Calculated properties

compound	system	theory	remark	result
solid Cu4(C3H5O2)4 (C3H5O2 has SMILES CCC(=O)[O-])	molecular crystal, space group P-1, 2 formula units per primitive cell, an ordered model of a disordered crystal	rev-vdW-DF2	the crystal's bond lengths may be wrong, to judge by measurements	mean Cu-O bond length 1.880 Å; mean bridged Cu-Cu distance 2.644 Å; mean Cu-Cu bond length 2.698 Å; shortest intermolecular O-H contact 2.29 Å; shortest intermolecular H-H contact 2.14 Å; shortest intermolecular C-H contact 2.74 Å
solid Cu(C11H19O2)(C8H18Si2) (C11H19O2 has SMILES CC(C)CC(=O)C=C([O-])C(C)(C)C, C8H18Si2 has SMILES C[Si](C)(C)C#C[Si](C)(C)C)	molecular crystal, space group P21/c, 4 formula units per primitive cell	rev-vdW-DF2	-	mean Cu-O bond length 1.936 Å; mean Cu-C bond length 1.968 Å; shortest intermolecular O-H contact 2.45 Å; shortest intermolecular C-H contact 2.76 Å; shortest intermolecular H-H contact 2.25 Å; shortest intermolecular Cu-C contact 3.37 Å
solid Cu(C10H11O2)2 (C10H11O2 has SMILES CC(C)c1cccc([O-])c(=O)c1)	molecular crystal, space group P21/c, 2 formula units per primitive cell	rev-vdW-DF2	-	mean Cu-O bond length 1.930 Å; shortest intermolecular H-H contact 2.02 Å; shortest intermolecular C-C contact 3.31 Å; shortest intermolecular O-H contact 2.49 Å; shortest intermolecular Cu-C contact 3.24 Å
solid Cu(C7H10F6NO2)2 (C7H10F6NO2 has SMILES COCCNCC([O-])(C(F)(F)F)C(F)(F)F)	molecular crystal, space group P-1, 3 formula units per primitive cell	rev-vdW-DF2	-	mean Cu-O bond length 1.943 Å; mean Cu-N bond length 2.024 Å; shortest intermolecular O-H contact 1.85 Å; shortest intermolecular F-H contact 2.36 Å; shortest intermolecular O-N contact 2.88 Å; shortest intermolecular Cu-C contact 3.98 Å